Formula & Symmetry & Functional & Result \\
\hline
thorium vanadium oxide (ThV$_{2}$O$_{6}$) & C2/m & r2SCAN & energy by which FM order is favored over the best competing order -3 meV per magnetic atom \\
double perovskite OsLuBa$_{2}$O$_{6}$ & - & PBE & ΔH$_{f}$ -2.48 eV per atom \\